Computed values

Calculations on Be1 C1 N2 [#14] with r²SCAN yield a net magnetization of 0.00 Bohr magnetons per atom.
Calculations on In8 Mo1 O1 Sb15 Sn3 Zn4 [#6] with r2SCAN+rVV10 (remark: the magnetic order is undecided) yield a highest magnetic moment on any atom of 1.41 Bohr magnetons, a magnetic polarization J of 0.00 T, a magnitude of the spin polarization at the Fermi level of 0.00 % and an energy by which FM order is favored over the best competing order of -2 meV per magnetic atom.
As measured, PbAs2O6 (P-31m) has a density of 6.42 g/cm³ (288 K, specific gravity 15/15 C, crystalline salt). With r²SCAN, we obtain for PbAs2O6 [P-31m] a mass density of 6.57 g/cc, an energy relative to competing phases of -67 meV atom⁻¹ and an energy of cohesion of 4.24 eV atom⁻¹.
With r2SCAN+rVV10, we obtain for As1 O4 Tl1 [#63] a formation enthalpy of -1.16 eV atom⁻¹.
Calculations on Ge3 O9 Si1 Sr1 [#150] with HSE yield a formation enthalpy of -2.19 eV atom⁻¹.
With an optimally tuned hybrid (PBE-based, with a spin-orbit correction), we obtain for Cs2 Cu2 S4 Th1 [#12] a computed E_g^dir − E_g (optimally tuned hybrid) of 0.00 eV.
Calculations on a neutral W-site vacancy (V_W) in S1 Se1 W1 [#164] (W-rich) with r2SCAN+rVV10 yield a formation enthalpy of 5.87 eV.
Calculations on Al1 Ba1 La5 N2 Si1 [#123] with r²SCAN yield a net magnetization of 0.00 Bohr magnetons per atom.
With r²SCAN, we obtain for Gd1 Ge1 Pb15 S15 [#107] (remark: the magnetic order is undecided) a net magnetization of 0.24 Bohr magnetons per atom.
Calculations on Ca1 Ga15 Sb15 Te1 [#160] with HSE yield a computed electronic band gap of 0.72 eV.
Calculations on the (110) surface of Sm5NiBi2 [Pbam] (no spin) with r²SCAN yield a surface formation energy of 0.92 J m⁻².
Calculations on C4 N1 Ti5 [#166] with r²SCAN yield a net magnetization of 0.00 Bohr magnetons per atom.
With rev-vdW-DF2, we obtain for the Bi1 Se6 Sn5 (13-1) surface [#38] a surface formation energy of 0.37 J m⁻².
With r2SCAN+rVV10, we obtain for the Br12 Si1 Zr6 (10-11) surface [#148] a surface formation energy of 0.22 J m⁻².
With r²SCAN, we obtain for Be1 Ga23 Nb5 O48 P1 [#1] a shear modulus of elasticity of 78 GPa and a tensile modulus of 203 GPa.
Calculations on Au1 Ir3 Pt1 Ta1 [#12] with r²SCAN yield a bulk modulus B of 272 GPa.